First-principles data

reaction TaCp(CO)4* + H* → Ta(CO)4* + CpH* on Si-terminated TaSi2(10-12)
functional: harmonic transition-state theory on r2SCAN+rVV10//rev-vdW-DF2
remark: the same calculation in rev-vdW-DF2 missed its lab check on barriers; the surface itself rearranges; a lower path, on which other bonds change too, may exist; DFT didn't follow the whole path
log10 of the forward rate constant in s⁻¹ (200 °C, per site at unit coverages): -5.3
log10 of the forward rate constant in s⁻¹ (300 °C, per site at unit coverages): -2.0
log10 of the forward rate constant in s⁻¹ (400 °C, per site at unit coverages): 0.3
log10 of the backward rate constant in s⁻¹ (300 °C, per site at unit coverages): -7.8

reaction CH2C(O)CHCHCH* + O* → CH2C(O)CHCCH* + OH* on the Mo(110) surface
functional: harmonic transition-state theory on rev-vdW-DF2
remark: this method missed its lab check on barriers
log10 of the forward rate constant in s⁻¹ (200 °C, per site at unit coverages): -2.4
log10 of the forward rate constant in s⁻¹ (300 °C, per site at unit coverages): 0.3
log10 of the forward rate constant in s⁻¹ (400 °C, per site at unit coverages): 2.3
log10 of the backward rate constant in s⁻¹ (300 °C, per site at unit coverages): 5.9

reaction Mo((CH3)3CN)(N(CH3)2)* → Mo((CH3)3CN)* + N(CH3)2* on Si-terminated tetragonal MoSi2(112)
functional: harmonic transition-state theory on rev-vdW-DF2
remark: this method missed its lab check on barriers; only an estimate, as no saddle converged
log10 of the forward rate constant in s⁻¹ (200 °C): 4.5
log10 of the forward rate constant in s⁻¹ (300 °C): 5.9
log10 of the forward rate constant in s⁻¹ (400 °C): 7.0
log10 of the backward rate constant in s⁻¹ (300 °C, per site at unit coverages): 5.7

the reaction Rh(CH2CHCCH2)* → Rh* + CH2CHCCH2* on Rh(211)
functional: harmonic transition-state theory on rev-vdW-DF2
remark: this method missed its lab check on barriers
log10 of the forward rate constant in s⁻¹ (200 °C): 8.5
log10 of the forward rate constant in s⁻¹ (300 °C): 9.2
log10 of the forward rate constant in s⁻¹ (400 °C): 9.7
log10 of the backward rate constant in s⁻¹ (300 °C, per site at unit coverages): 11.4

the reaction CH3CCH2* → CH3CCH* + H* on Si-terminated C49-TiSi2(021) (axes a < c < b)
functional: harmonic transition-state theory on RPBE//rev-vdW-DF2
log10 of the forward rate constant in s⁻¹ (200 °C): 7.3
log10 of the forward rate constant in s⁻¹ (300 °C): 8.3
log10 of the forward rate constant in s⁻¹ (400 °C): 8.9
log10 of the backward rate constant in s⁻¹ (300 °C, per site at unit coverages): 7.5

reaction cyclo[CCCCHCH]* → CCHCHCC* on Sc/Si-terminated ScSi(010) (axes c < a < b)
functional: harmonic transition-state theory on RPBE//rev-vdW-DF2
log10 of the forward rate constant in s⁻¹ (200 °C): 1.5
log10 of the forward rate constant in s⁻¹ (300 °C): 3.6
log10 of the forward rate constant in s⁻¹ (400 °C): 5.0
log10 of the backward rate constant in s⁻¹ (300 °C): 10.6

CH2CHCH2_ad → CH2CCH2_ad + H_ad on RhSi(011) (MnP-type, Si-terminated, axes b < a < c)
functional: harmonic transition-state theory on RPBE//rev-vdW-DF2
log10 of the forward rate constant in s⁻¹ (200 °C): -1.3
log10 of the forward rate constant in s⁻¹ (300 °C): 1.1
log10 of the forward rate constant in s⁻¹ (400 °C): 2.8
log10 of the backward rate constant in s⁻¹ (300 °C, per site at unit coverages): 6.5

AlBrCl3(ads) → AlBrCl2(ads) + Cl(ads) on Al-terminated γ-TiAl(110)
functional: harmonic transition-state theory on optB88-vdW//rev-vdW-DF2
remark: the same calculation in rev-vdW-DF2 missed its lab check on barriers; DFT didn't follow the whole path
log10 of the forward rate constant in s⁻¹ (200 °C): 3.4
log10 of the forward rate constant in s⁻¹ (300 °C): 5.1
log10 of the forward rate constant in s⁻¹ (400 °C): 6.3
log10 of the backward rate constant in s⁻¹ (300 °C, per site at unit coverages): 2.2

the reaction HCOO* → CO2* + H* on Ru(0001)
functional: harmonic transition-state theory on r2SCAN+rVV10//rev-vdW-DF2
remark: the same calculation in rev-vdW-DF2 missed its lab check on barriers
log10 of the forward rate constant in s⁻¹ (200 °C): 7.5
log10 of the forward rate constant in s⁻¹ (300 °C): 8.4
log10 of the forward rate constant in s⁻¹ (400 °C): 9.1
log10 of the backward rate constant in s⁻¹ (300 °C, per site at unit coverages): 8.3

*NHNH → *NHN + *H over Ir(211)
functional: harmonic transition-state theory on RPBE//rev-vdW-DF2
log10 of the forward rate constant in s⁻¹ (200 °C): 1.2
log10 of the forward rate constant in s⁻¹ (300 °C): 3.3
log10 of the forward rate constant in s⁻¹ (400 °C): 4.8
log10 of the backward rate constant in s⁻¹ (300 °C, per site at unit coverages): 0.7
log10 of the reaction probability per collision from the gas (300 °C): 0.0

cyclopentadiene dehydrogenation (C5H6* → C5H5* + H*) on Hf/N-terminated HfN(100)
functional: harmonic transition-state theory on optB88-vdW//rev-vdW-DF2
remark: the same calculation in rev-vdW-DF2 missed its lab check on barriers; the program warned about an electronic state
log10 of the forward rate constant in s⁻¹ (200 °C): 6.2
log10 of the forward rate constant in s⁻¹ (300 °C): 7.5
log10 of the forward rate constant in s⁻¹ (400 °C): 8.5
log10 of the backward rate constant in s⁻¹ (300 °C, per site at unit coverages): -0.4
log10 of the reaction probability per collision from the gas (300 °C): 0.0

cyclo[CH(SiH)CHCHCHCH]* + * → cyclo[CH(Si)CHCHCHCH]* + H* on NiSi(111) (Ni/Si-terminated)
functional: harmonic transition-state theory on rev-vdW-DF2
remark: this method missed its lab check on barriers; the saddle is mainly another motion than the bond's breaking
log10 of the forward rate constant in s⁻¹ (200 °C): 7.8
log10 of the forward rate constant in s⁻¹ (300 °C): 8.9
log10 of the forward rate constant in s⁻¹ (400 °C): 9.7
log10 of the backward rate constant in s⁻¹ (300 °C, per site at unit coverages): 2.8

reaction Ti(CH3)(Cp)* → Ti(CH3)* + (Cp)* on N/Ti-terminated TiN(100)
functional: harmonic transition-state theory on r2SCAN+rVV10//rev-vdW-DF2
remark: the same calculation in rev-vdW-DF2 missed its lab check on barriers; only an estimate, as no saddle converged
log10 of the forward rate constant in s⁻¹ (200 °C): -14.7
log10 of the forward rate constant in s⁻¹ (300 °C): -9.8
log10 of the forward rate constant in s⁻¹ (400 °C): -6.3
log10 of the backward rate constant in s⁻¹ (300 °C, per site at unit coverages): 6.3

the reaction CH2CHCHCHCCH* → CHCHCHCHCCH* + H* on Al-terminated θ-CuAl2(001)
functional: harmonic transition-state theory on r2SCAN+rVV10//rev-vdW-DF2
remark: the same calculation in rev-vdW-DF2 missed its lab check on barriers
log10 of the forward rate constant in s⁻¹ (200 °C): -1.0
log10 of the forward rate constant in s⁻¹ (300 °C): 1.5
log10 of the forward rate constant in s⁻¹ (400 °C): 3.2
log10 of the backward rate constant in s⁻¹ (300 °C, per site at unit coverages): 1.2
log10 of the reaction probability per collision from the gas (300 °C): 0.0

scission of surface-bound CH3CCHCCH3 into surface-bound CH3CCH and CH3C on the Al/Ni termination of NiAl(110)
functional: harmonic transition-state theory on rev-vdW-DF2
remark: this method missed its lab check on barriers
log10 of the forward rate constant in s⁻¹ (200 °C): 4.7
log10 of the forward rate constant in s⁻¹ (300 °C): 6.2
log10 of the forward rate constant in s⁻¹ (400 °C): 7.2
log10 of the backward rate constant in s⁻¹ (300 °C, per site at unit coverages): 3.1

the reaction PF* → F* + P* on Ni-terminated δ-Ni2Si(100) (axes b < a < c)
functional: harmonic transition-state theory on optB88-vdW//rev-vdW-DF2
remark: the same calculation in rev-vdW-DF2 missed its lab check on barriers
log10 of the forward rate constant in s⁻¹ (200 °C): 6.1
log10 of the forward rate constant in s⁻¹ (300 °C): 7.3
log10 of the forward rate constant in s⁻¹ (400 °C): 8.1

reaction Co(CH3CH(CH3)NCHCNCH(CH3)CH3)(iPr-dad)* → Co(iPr-dad)* + CH3CH(CH3)NCHCNCH(CH3)CH3* on Co/Si-terminated CoSi(100), iPr-dad: 1,4-diisopropyl-1,4-diazabutadiene
functional: harmonic transition-state theory on optB88-vdW//rev-vdW-DF2
remark: the same calculation in rev-vdW-DF2 missed its lab check on barriers; the saddle has no imaginary mode on a rigid slab; close to its periodic image, so may depend on the cell's size; the barrier may be too low, as DFT didn't follow the whole path
log10 of the forward rate constant in s⁻¹ (200 °C): 4.6
log10 of the forward rate constant in s⁻¹ (300 °C): 6.1
log10 of the forward rate constant in s⁻¹ (400 °C): 7.1
log10 of the backward rate constant in s⁻¹ (300 °C, per site at unit coverages): 0.9

CH2CCCHCHCH(a) → CH2CCCHCHC(a) + H(a) on IrAl(110)-Al/Ir
functional: harmonic transition-state theory on r2SCAN+rVV10//rev-vdW-DF2
remark: the same calculation in rev-vdW-DF2 missed its lab check on barriers
log10 of the forward rate constant in s⁻¹ (200 °C): 3.6
log10 of the forward rate constant in s⁻¹ (300 °C): 5.3
log10 of the forward rate constant in s⁻¹ (400 °C): 6.5
log10 of the backward rate constant in s⁻¹ (300 °C, per site at unit coverages): 5.1

the reaction Mo((CH3)3CN)2* → Mo(CH3C(CH2)(CH3)N)((CH3)3CN)* + H* on Si-terminated Mo3Si(110)
functional: harmonic transition-state theory on r2SCAN+rVV10//rev-vdW-DF2
remark: the same calculation in rev-vdW-DF2 missed its lab check on barriers
log10 of the forward rate constant in s⁻¹ (200 °C): 2.5
log10 of the forward rate constant in s⁻¹ (300 °C): 4.2
log10 of the forward rate constant in s⁻¹ (400 °C): 5.5
log10 of the backward rate constant in s⁻¹ (300 °C, per site at unit coverages): 8.3

*Al(N(CH3)2)2Cl → *Al(N(CH3)2)2 + *Cl on CoAl(110) (Al/Co termination)
functional: harmonic transition-state theory on r2SCAN+rVV10//rev-vdW-DF2
remark: the same calculation in rev-vdW-DF2 missed its lab check on barriers; the barrier may be far too high, as the path may not begin at the reactant's lowest pose; the slab's lower magnetic state isn't used
log10 of the forward rate constant in s⁻¹ (200 °C): 11.7
log10 of the forward rate constant in s⁻¹ (300 °C): 12.1
log10 of the forward rate constant in s⁻¹ (400 °C): 12.4
log10 of the backward rate constant in s⁻¹ (300 °C, per site at unit coverages): 10.5
log10 of the reaction probability per collision from the gas (300 °C): 0.0